DFT results

## Y₂Cu₇Zn₃ (P2/m)
DFT (r2SCAN) results
ρλ figure of merit along the worst transport axis: 12.5 ×10⁻¹⁶ Ω m²